## Ga$_2$NP (P4/mmm, tetragonal)
GAM results
volume per atom: 13.8 Å³/atom

## B$_2$FeMn (Amm2, orthorhombic), +1.5% biaxial strain in the (001) plane
LDA results
density of states within about 0.2 eV of the Fermi energy: 0.653 states/eV per atom
mean Fermi velocity ⟨v$_F$⟩: 2.696 10⁵ m/s
spin polarisation in the vicinity of the Fermi level: -24.00 %
maximum atom-resolved spin moment: 1.764 μB

## Au$_2$CuIn (P4/mmm, tetragonal)
r²SCAN results
volume per atom: 17.0 Å³/atom

## TaTiW$_3$ (I4mm, tetragonal)
SevenNet-l3i5 (machine-learned potential) results
Voigt–Reuss–Hill shear modulus: 60.98 GPa
modulus of elasticity (Hill average): 168.8 GPa
single-crystal elastic constant C11: 326.0 GPa
single-crystal elastic constant C12: 198.8 GPa
single-crystal elastic constant C13: 205.1 GPa
single-crystal elastic constant C33: 316.1 GPa

## HfPtSi (Imm2, orthorhombic)
GGA-PBEsol results
density of states within about 0.2 eV of the Fermi energy: 0.501 states/eV per atom
Voigt–Reuss–Hill shear modulus: 87.70 GPa
modulus of elasticity (Hill average): 229.3 GPa
total-energy difference E − E_F$\bar{4}$3m: -60.12 meV/atom
polycrystalline Poisson's ratio ν (Hill average): 0.307
polycrystalline longitudinal sound velocity: 4.792 km s⁻¹

## SeTe$_2$Zn$_3$ (Pmm2, orthorhombic)
HSE results
calculated band-gap energy: 1.88 eV

## GeK$_2$Na$_2$O$_4$ (C2/m, monoclinic), on the lattice of K2Na2SnO4
r2SCAN+D3(BJ) results
lowest optical-branch frequency at the BZ center (negative for an imaginary mode): -243.2 cm⁻¹

## beta-BaHfO$_8$P$_2$, -0.75% biaxial strain in the (0001) plane
revPBE0 results
calculated band-gap energy: 7.11 eV

## Cu$_3$Rh$_2$ (R$\bar{3}$m, rhombohedral)
GGA-PBEsol results
lowest optical-branch frequency at the BZ center (negative for an imaginary mode): 72.60 cm⁻¹

## MgLaScIn (F-43m)
AM05 results
remark: without LO-TO splitting
ω$_{max}$(Γ): 216 cm⁻¹

## thortveitite (scandium pyrosilicate), +1.2% biaxial strain in the (001) plane
LDA results
calculated band-gap energy: 4.24 eV

## O$_8$P$_2$SrZr (P$\bar{3}$, trigonal)
r²SCAN results
electron effective mass: 0.85 m_e